We ran ωB97M-V//r2SCAN+rVV10 on the reaction Mg* + 2 Cl* + 2 Hacnac(g) → Mg vacancy + Mg(acnac)2(g) + 2 HCl(g) (acnac = 4-iminopent-2-en-2-olate) at a top Mg atom (originally bonded to 5 Cl) on (10-14) MgCl2 surface (cell area 1.56 nm²) (remark: r2SCAN+rVV10 missed its lab check on which materials etch) and found that its overall reaction energy per atom removed is 2.85 eV. When the etch step *HfCl + HCl(g) → *HfCl-Cl + H (on 1 O), where Cl is shared with Hf (HCl splitting its H-Cl bond; once the site has reacted with 1 HCl) on bare (-111) surface of monoclinic HfO2 (cell area 1.31 nm²) is calculated with rev-vdW-DF2//r2SCAN+rVV10 (remark: not checked against measurements; a higher saddle may lie on the way; a lower path may exist; the saddle covers only a later part of the step), the activation barrier (from the start of the path) is 0.44 eV and the transition-state energy (relative to the separated reactants) is -0.53 eV. We ran DFT (LDA) on a 6-layer stack of BN in Ab Bc Ca Bc Ca Ab stacking (stacking listed bottom to top, anions in uppercase) (remark: not checked against measurements) and found that its spacing between the facing atomic planes of layers 1 and 2 (from the bottom) is 3.228 Å, its spacing between the facing atomic planes of layers 2 and 3 (from the bottom) is 3.233 Å, its spacing between the facing atomic planes of layers 3 and 4 (from the bottom) is 3.229 Å, its spacing between the facing atomic planes of layers 4 and 5 (from the bottom) is 3.230 Å and its spacing between the facing atomic planes of layers 5 and 6 (from the bottom) is 3.228 Å. We ran r2SCAN+rVV10 on a single V adatom on monolayer 1T-HfS2 (remark: may depend on the cell and k-mesh) and found that its distance to the nearest S atom (at the easiest hop's saddle) is 2.34 Å, its height above the clean surface's outermost atom (at the easiest hop's saddle) is 1.38 Å, its Bader charge (at the easiest hop's saddle) is 0.98 e and its magnitude of its Hirshfeld spin moment (at the easiest hop's saddle) is 3.31 μB. When a Ga atom (bonded to 4 O; 3.55 Å from the defect) at an O vacancy with one H 6.0 Å away (charge -1; as H on metal; the missing O was bonded to 1 In and 2 Ga; the metals nearest to the vacant site are In at 2.0 Å, Zn at 2.3 Å, Ga at 2.5 Å, Ga at 3.0 Å and In at 3.1 Å) in amorphous In-Ga-Zn oxide (In:Ga:Zn = 2:3:1) is calculated with DFT-r2SCAN (remark: not checked against measurements; a learned potential made the glass; it may ionize in a larger cell; metals trap two of the electrons, and in HSE06 such forms are almost never as stable as charge +1; without the cell's charged background, about 0.2 eV higher per unit of positive charge; with the core hole its sign may differ), the initial-state Ga 1s binding-energy shift (relative to its element's mean in the defect-free film) is -0.14 eV and the initial-state Ga 1s binding-energy shift (relative to the same atom without the defect) is -0.42 eV. When an N atom (in C2H6NSb; bonded to 2 C and Sb) of the adsorbed product of the step O-H* + O-Sb(NMe2)2* → (O)2Sb(NMe2)* + HNMe2 (earlier: Sb(NMe2)3 binds at O-H and loses NMe2 as HNMe2) on SiO2 (amorphous, 4.1 surface OH per nm²) (coverage 0.69 × 10¹⁴ cm⁻²) is calculated with r2SCAN on r2SCAN+rVV10 geometries (remark: one small patch, and a learned potential made the glass; the surface is metastable, as it has a lower form; the product may have lower forms), the Bader charge of N (ground state) is -1.32 e. We ran optB88-vdW//rev-vdW-DF2 on the reaction Ir(EtCp)(cod)* + O* → Ir(cyclo[CH2CH2CHCHCH2CHCHCH])(EtCp)* + OH* on Ir(100) (cod: 1,5-cyclooctadiene) (remark: the same calculation in rev-vdW-DF2 missed its lab check) and found that its activation barrier from the separately adsorbed reactants is 1.09 eV. We ran r2SCAN-D4//ωB97X-D3(BJ) on the gas-phase dissociation BMe2(CH2SiMe3) → BMe(CH2SiMe3) + CH3 (remark: not checked against measurements) and found that its bond dissociation energy at 0 K is 4.04 eV.